Simulation summary

self-diffusion of Cu along the fcc Cu Σ5 (210)[001] symmetric tilt grain boundary was studied in RPBE (remark: the same calculation in r2SCAN missed its lab check), where its Cu vacancy migration energy along [001] equals 0.25 eV, its Cu vacancy migration energy along [1-20] equals 0.28 eV, its E_m of the Cu self-interstitial along [001] equals 0.43 eV and its E_m of the Cu self-interstitial along [1-20] equals 0.63 eV.